Computed values

We ran r2SCAN+rVV10 on the 197Au Mössbauer effect in Ba8AuSb5 (I-4) and found that its quadrupole splitting (Au) is -0.10 mm/s, its field gradient Vzz (Au) is -0.90 ×10²¹ V/m² and its field gradient's asymmetry (Au) is 0.00. We ran r2SCAN+rVV10 on the 197Au Mössbauer effect in KAuPuSe3 (Cmcm) and found that its quadrupole splitting (Au) is -1.34 mm/s, its field gradient Vzz (Au) is -12.5 ×10²¹ V/m² and its field gradient's asymmetry (Au) is 0.27. We ran DFT (r2SCAN) on the 193Ir Mössbauer effect in K2Cu2IrO6 (R-3m) and found that its quadrupole splitting (Ir) is -2.93 mm/s, its field gradient Vzz (Ir) is -19.0 ×10²¹ V/m² and its field gradient's asymmetry (Ir) is 0.00. We ran DFT (r2SCAN) on the 193Ir Mössbauer effect in SrIrF6 (P-1) and found that its quadrupole splitting (Ir) is -6.34 mm/s, its field gradient Vzz (Ir) is -41.1 ×10²¹ V/m² and its field gradient's asymmetry (Ir) is 0.01. When the 197Au Mössbauer effect in Ca6AuIn2 (P42/mnm) is calculated with DFT (r2SCAN), the quadrupole splitting (Au) is -0.85 mm/s, the field gradient Vzz (Au) is -7.92 ×10²¹ V/m² and the field gradient's asymmetry (Au) is 0.26. When the 193Ir Mössbauer effect in Fe5IrSi2 (P-4m2) is calculated with DFT (r2SCAN), the quadrupole splitting (Ir) is -0.10 mm/s, the field gradient Vzz (Ir) is -0.63 ×10²¹ V/m² and the field gradient's asymmetry (Ir) is 0.00. We ran DFT (r2SCAN) on the 193Ir Mössbauer effect in ZrIrZn (Cmcm) and found that its quadrupole splitting (Ir) is 0.36 mm/s, its field gradient Vzz (Ir) is 2.34 ×10²¹ V/m² and its field gradient's asymmetry (Ir) is 0.09. We ran DFT (r2SCAN) on the 193Ir Mössbauer effect in LaIrCuGa2 (P4/nmm) and found that its quadrupole splitting (Ir) is 3.40 mm/s, its field gradient Vzz (Ir) is 22.0 ×10²¹ V/m² and its field gradient's asymmetry (Ir) is 0.00. We ran DFT (r2SCAN) on the 197Au Mössbauer effect in La3Mg3PtAu2 (P-62m) and found that its quadrupole splitting (Au) is 3.04 mm/s, its field gradient Vzz (Au) is 28.6 ×10²¹ V/m² and its field gradient's asymmetry (Au) is 0.00. We ran r2SCAN+rVV10 on the 197Au Mössbauer effect in C19H10AuClF4NPS (P-1) and found that its quadrupole splitting (Au) is -6.57 mm/s, its field gradient Vzz (Au) is -61.9 ×10²¹ V/m² and its field gradient's asymmetry (Au) is 0.06. We ran DFT (r2SCAN) on the 193Ir Mössbauer effect in Ir2TiAl (I4/mmm) and found that its quadrupole splitting (Ir) is 1.93 mm/s, its field gradient Vzz (Ir) is 12.5 ×10²¹ V/m² and its field gradient's asymmetry (Ir) is 0.00. When the 197Au Mössbauer spectrum of CaMg3Au4 (P4/mmm) is calculated with DFT (r2SCAN), the quadrupole splitting (Au) is 0.52 mm/s, the field gradient Vzz (Au) is 4.87 ×10²¹ V/m² and the field gradient's asymmetry (Au) is 0.21.